DFT results

amorphous oxide with a metal composition of In:Ga:Zn = 3:1:2, O atom (bonded to 3 In; 2.47 Å from the defect) at interstitial H (charge -1; as a hydroxyl; nearest metals Ga at 2.3 Å, In at 2.7 Å, In at 2.7 Å, Zn at 3.1 Å and In at 3.2 Å)
functional: r²SCAN
remark: such values missed their lab check; a learned potential made the glass; metals trap two of the electrons, and in HSE06 such forms are almost never as stable as charge +1; includes a lasting rearrangement of the glass
quadrupole coupling C_Q of ¹⁷O: 5.22 MHz
field-gradient asymmetry η: 0.43

gas-phase dissociation SnH2(PMe3) → SnH(PMe3) + H
functional: CCSD(T)//ωB97X-D3(BJ)
remark: not checked against measurements
bond dissociation energy at 0 K: 2.70 eV

an isolated pair of neutral Br and Sb atoms, lowest electronic state found, relative to the separate atoms
functional: scalar-relativistic r2SCAN
remark: not checked against measurements
interaction energy (1.3 Å apart): 62.04 eV
interaction energy (1.4 Å apart): 41.32 eV
interaction energy (1.5 Å apart): 26.96 eV
interaction energy (1.6 Å apart): 16.99 eV
interaction energy (1.8 Å apart): 5.371 eV
interaction energy (2 Å apart): 0.068 eV

gas-phase dissociative electron attachment e⁻ + Rh(MeCp)(CO) → Rh(MeCp)⁻ + CO
functional: PBE0-D3(BJ)//ωB97X-D3(BJ)
remark: not checked against measurements; a ground state's spin is unsure
thermochemical threshold energy at 0 K: 1.50 eV

gaseous OsO2F, name: fluorodioxoosmium
functional: ωB97X-D3(BJ)
Os-O distance (center to ligand): 1.668 Å
Os-F distance: 1.853 Å
F-Os-O angle: 119 degrees
O-Os-O angle: 123 degrees

N on O's site in amorphous In-Ga-Zn oxide (In:Ga:Zn = 1:1:2), at an O site originally bonded to Ga at 1.84 Å, Ga at 1.88 Å, Zn at 1.97 Å
functional: HISS
remark: a learned potential made the glass; not checked against measurements, and a related check on crystals missed; a single hole may be bound too weakly; one site in one model; includes a lasting rearrangement of the glass
effective correlation energy U: -0.07 eV

β-phase Si3N4(0001) with mixed surface termination, 6.0 NH2 plus 6.0 NH per nm², etch step (*N)SiF3 + NH3(g) → *NH + SiF3(NH2)(g) (NH3 breaking the last Si-N back bond; once the site has reacted with 2 HF), 1.50 nm² cell
functional: r2SCAN+rVV10
remark: the saddle covers only a later part of the step
Si-N distance at the transition state (a bond that the reaction forms): 1.92 Å
N-H distance at the transition state (a bond that the reaction forms): 1.95 Å
N-H distance at the transition state (a bond that the reaction breaks): 1.04 Å
Si-N distance at the transition state (a bond that the reaction breaks): 2.74 Å
lower bound on the transition state's imaginary frequency: 51 cm-1

the gas-phase dissociative electron attachment e⁻ + C5F12 → CF3CFCF2CF2CF3 + F⁻, parent molecule: perfluoropentane
functional: B2GP-PLYP-D3(BJ)//ωB97X-D3(BJ)
remark: not checked against measurements
thermochemical threshold energy at 0 K: 1.45 eV